First-principles data

According to LC-ωPBE-D3(BJ)/SMD//B3LYP-D4, Si–F bond breaking by HF-assisted water attack on the Si(OSiH3)3–F cluster model of fluorinated SiO2 in aqueous media (3 additional explicit waters, etchant concentration 1 mol/L, associative mechanism, alternative to the lowest-energy path located) (remark: this method missed its lab check) has a Gibbs energy barrier at 25 °C (largest rise from the reactants or any minimum reached first) of 84.0 kJ/mol.
At the PBE0-D3(BJ)/SMD//B3LYP-D4 level, the aqueous cleavage of the Si-O bond of Si(OSiH3)2F-OSiH3 (a cluster model of SiO2) by NH3 (3 further explicit waters, etchant at 1 mol/L, an alternative to the lowest path found, associative path) (remark: this method missed its lab check; the vibrations don't confirm a saddle) shows a Gibbs energy barrier at 25 °C (largest rise from the reactants or any minimum reached first) of 79.0 kJ/mol.
At the PBE0-D3(BJ)/SMD//B3LYP-D4 level, the aqueous cleavage of the Ge-S bond of Ge(OH)3-SGeH3 (a cluster model of sulfur-passivated germanium) by HF with H3O⁺ (associative mechanism, 3 additional explicit waters, preformed etchant complex at 1 mol/L) (remark: this method missed its lab check) shows a Gibbs energy barrier at 25 °C (largest rise from the reactants or any minimum reached first) of 66.4 kJ/mol and a log10 of the Eyring rate per bond in s⁻¹ (25 °C, 1 mol/L of preassociated etchant) of 1.2.
According to PBE0-D3(BJ)/SMD//B3LYP-D4, the aqueous hydrolysis of the silicon model compound Si(SiH3)2(OH)-SiH3 at the Si-Si bond (no further explicit waters, etchant at 1 mol/L, direct path with no adduct) (remark: this method missed its lab check) has a Gibbs energy barrier at 25 °C (largest rise from the reactants or any minimum reached first) of 149.6 kJ/mol and a log10 of the Eyring rate per bond in s⁻¹ (25 °C, in pure water) of -13.4.
At the ωB97M-V/C-PCM//B3LYP-D4 level, the breaking of the silicon-silicon bond in Si(SiH3)2(OH)-SiH3 (a molecular model of silicon) by the H2F3⁻ ion in water (3 additional explicit waters, etchant concentration 1 mol/L, associative mechanism, alternative to the lowest-energy path located) (remark: this method missed its lab check) shows a Gibbs energy barrier at 25 °C (largest rise from the reactants or any minimum reached first) of 90.5 kJ/mol.
At the ωB97M-V/SMD//B3LYP-D4 level, attack by H3PO4(aq) on the SiON model cluster Si(OSiH3)(NH2)2-NHSiH3 with rupture of the Si–N bond (3 additional explicit waters, etchant concentration 1 mol/L, associative mechanism, alternative to the lowest-energy path located) (remark: this method missed its lab check; rough, as a constrained structure stands in for a saddle; ωB97M-V's Si-N barriers are far below those from measured etch rates) shows a Gibbs energy barrier at 25 °C (largest rise from the reactants or any minimum reached first) of 70.6 kJ/mol.
At the ωB97M-V/SMD//B3LYP-D4 level, the aqueous cleavage of the Si-Br bond of Si(SiH3)3-Br (a cluster model of silicon after a halogen's etch) by water (helped by NH4⁺) (3 additional explicit H₂O, etchant at 1 mol L⁻¹, associative reaction path) (remark: this method missed its lab check) shows a Gibbs energy barrier at 25 °C (largest rise from the reactants or any minimum reached first) of 35.1 kJ/mol, a log10 of the Eyring rate per bond in s⁻¹ (25 °C, 1 mol/L of etchant) of 6.6 and a log10 of the second-order Eyring rate constant per bond in L mol⁻¹ s⁻¹ (25 °C, dilute limit) of 6.6.
According to ωB97M-V/C-PCM//B3LYP-D4, the breaking of the B-F bond on acid hydrolysis of the [BF3-F]⁻ anion by H3O⁺ in water (1 M etchant, +3 explicit H2O, direct reaction, no adduct formed) (remark: this method missed its lab check) has a Gibbs energy barrier at 25 °C (largest rise from the reactants or any minimum reached first) of 107.2 kJ/mol and a log10 of the Eyring rate per bond in s⁻¹ (25 °C, 1 mol/L of etchant) of -6.0.
At the PBE0-D3(BJ)/SMD//B3LYP-D4 level, the oxidation of the Si–H bond in the silicon cluster model Si(SiH3)3–H by HO2⁻ in aqueous solution (stepwise oxidative pathway, 1 M etchant, 3 added explicit waters) (remark: this method missed its lab check) shows a Gibbs energy barrier at 25 °C (largest rise from the reactants or any minimum reached first) of 76.1 kJ/mol and a log10 of the Eyring rate per bond in s⁻¹ (25 °C, 1 mol/L of etchant) of -0.5.
At the LC-ωPBE-D3(BJ)/SMD//B3LYP-D4 level, aqueous Si–O hydrolysis (cluster: Si(OH)2F-OSi(OH)3, model for: SiO2, reagent: H2O, assisting species: H2SO4) (associative mechanism, 3 additional explicit waters, preformed etchant complex at 1 mol/L) (remark: this method missed its lab check) shows a Gibbs energy barrier at 25 °C (largest rise from the reactants or any minimum reached first) of 59.5 kJ/mol and a log10 of the Eyring rate per bond in s⁻¹ (25 °C, 1 mol/L of preassociated etchant) of 2.4.
At the ωB97M-V/C-PCM//B3LYP-D4 level, the HF2⁻-induced splitting of the Si–N bond of the water-solvated silicon nitride cluster Si(NH2)2(OH)-NHSiH3 (3 additional explicit H₂O, etchant at 1 mol L⁻¹, associative reaction path) (remark: this method missed its lab check; probably overstates the barrier, as another protonated group would leave first; ωB97M-V's Si-N barriers are far below those from measured etch rates) shows a Gibbs energy barrier at 25 °C (largest rise from the reactants or any minimum reached first) of 76.7 kJ/mol and a log10 of the Eyring rate per bond in s⁻¹ (25 °C, 1 mol/L of etchant) of -0.6.
At the r2SCAN-D4/SMD//B3LYP-D4 level, HF attack on SiHF2-H with Si–H cleavage in water (3 additional explicit H₂O, etchant at 1 mol L⁻¹, associative reaction path) (remark: this method missed its lab check) shows a Gibbs energy barrier at 25 °C (largest rise from the reactants or any minimum reached first) of 35.5 kJ/mol and a log10 of the Eyring rate per bond in s⁻¹ (25 °C, 1 mol/L of etchant) of 6.6.
According to LC-ωPBE-D3(BJ)/SMD//B3LYP-D4, the aqueous reaction Si(NH2)F2-NHSiH3 + F⁻ (Si–N cleavage, SiN_x cluster model) (3 additional explicit H₂O, etchant at 1 mol L⁻¹, associative reaction path) (remark: this method missed its lab check; ωB97M-V's Si-N barriers are far below those from measured etch rates) has a Gibbs energy barrier at 25 °C (largest rise from the reactants or any minimum reached first, even off the path) of 62.6 kJ/mol and a log10 of the Eyring rate per bond in s⁻¹ (25 °C, 1 mol/L of etchant) of 1.8.
According to ωB97M-V/C-PCM//B3LYP-D4, SiH(OH)2–GeH3 + H2O (aqueous Si–Ge cleavage, SiGe cluster model) (3 additional explicit water molecules, pure water, direct pathway without an adduct, not the lowest path found) (remark: this method missed its lab check; ωB97M-V's barriers for Ge and SiGe are far above those from measured etch rates) has a Gibbs energy barrier at 25 °C (largest rise from the reactants or any minimum reached first) of 82.6 kJ/mol.
According to r2SCAN-D4/SMD//B3LYP-D4, the reaction Si(OH)3-OHf(OH)3 + HF (aqueous Si–O cleavage, Hf silicate cluster model) (3 additional explicit waters, etchant concentration 1 mol/L, associative mechanism, alternative to the lowest-energy path located) (remark: this method missed its lab check; the metal has fewer neighbors than in many solids, so may react far more easily than its film; the metal may hold too few waters; forms with a further bridge, which can be much lower, were left out) has a Gibbs energy barrier at 25 °C (largest rise from the reactants or any minimum reached first) of 66.5 kJ/mol.
At the PBE0-D3(BJ)/SMD//B3LYP-D4 level, the aqueous cleavage of the Si-O bond of Si(OSiH3)2(OH)-OSiH3 (a cluster model of SiO2) by H2O2 (keeping its O-O bond) (3 further explicit waters, etchant at 1 mol/L, associative path) (remark: this method missed its lab check) shows a Gibbs energy barrier at 25 °C (largest rise from the reactants or any minimum reached first) of 91.5 kJ/mol and a log10 of the Eyring rate per bond in s⁻¹ (25 °C, 1 mol/L of etchant) of -3.2.